- SnGeS2Se2 (Pm), sheet, 2 layers: vdW-DF-C09 (remark: doubtful) ionization potential 5.86 eV
- L10 NiCu (#123), (110) surface plane, 3.5 Å thin film: DFT (PBEsol) work function 5.01 eV